Simulation summary

- Tb2MgNi2 (P4/mbm): r2SCAN+rVV10 shear modulus 29 GPa, Young's modulus 76 GPa
- Mg3CdSe4 (P-43m), (331) surface: r2SCAN+rVV10 surface energy 0.74 J/m2